Computed values

Within r2SCAN meta-GGA, orthorhombic Ga3Sc4Zn (space group Amm2, no. 38) is found to have a density of 4.87 g/cm³, an energy above competing phases of 43 meV/atom, a cohesive energy of 3.85 eV/atom and a states at Fermi level of 0.67 per eV per atom.
cubic Ga16Ni7Ti6 (1 0 0) (space group Fm-3m, no. 225) (no spin) was studied in r2SCAN+rVV10, where its work function equals 4.55 eV.
tetragonal AgAlIn4Se8 (space group P-42m, no. 111) was studied in G0W0 with spin-orbit coupling, where its calculated band gap equals 1.55 eV.
Within r2SCAN+rVV10, Nb2Se2S (space group P21/m) is found to have a density of 6.47 g/cm³, an energy above competing phases of 85 meV/atom, a cohesive energy of 5.45 eV/atom and a states at Fermi level of 0.41 per eV per atom.
triclinic AsBaHf7O16 (space group P1, no. 1) was studied in r2SCAN0, where its volume equals 12.8 Å³/atom.
Within r2SCAN meta-GGA, tetragonal B2CoOs2 (space group P4/mbm, no. 127) (remark: the magnetic order is undecided) is found to have a largest atomic moment of 0.32 μB, a magnetisation of 0.00 T, a size of the spin polarisation at Fermi level of 0.00 % and a lead of parallel spins over the best other order of -1 meV per magnetic atom.
rhombohedral AlAsCdSe (space group R3m, no. 160) was studied in r2SCAN+rVV10, where its shear modulus equals 13 GPa and its Young's modulus equals 36 GPa.
ErFe2Si2 (space group I4/mmm) was studied in r2SCAN meta-GGA, where its shear modulus equals 72 GPa and its Young's modulus equals 182 GPa.